Computed values

Formula & System & Theory & E_TS relative to the gas-phase reactant [eV] \\
\hline
reaction Ru(dmpd)2* → Ru(CH3C(CH2)CHC(CH2)CH2)(dmpd)* + H* on Ru(10-15) precovered with 1.2 dmpd per nm² & 1.69 nm² cell, dmpd: 2,4-dimethylpentadienyl & RPBE//rev-vdW-DF2 & 1.41 \\